Within transition-state theory on HSE06-D3(BJ)//r2SCAN+rVV10, the reaction O-H* + Ru(cymene)(chd) → O-Ru(cymene)(chd·H)* (Ru(cymene)(chd) = (1,3-cyclohexadiene)(p-cymene)ruthenium) at a full inhibitor layer of (dimethylamino)trimethylsilane (bound by SiMe3(NMe2) + H* → SiC3H9* + C2H7N; 2.8 per nm²) on amorphous SiO2 with 4.1 OH/nm² (lateral cell area 1.45 nm², under 10 Pa of gas) (remark: not checked against measurements; a spectator ligand has slipped on or left its metal; one patch of a glass that a learned potential made; the slab has a lower form; with estimated vibrations) is found to have a Arrhenius activation energy of the reaction from the adsorbed state (250 °C) of 3.32 eV, a log10 of the rate constant of the reaction from the adsorbed state in s⁻¹ (250 °C) of -20.0, a log10 of the reverse rate constant in s⁻¹ (250 °C) of 3.3 and a log10 of the forward rate per site in s⁻¹, ignoring the reverse reaction (250 °C) of -28.9.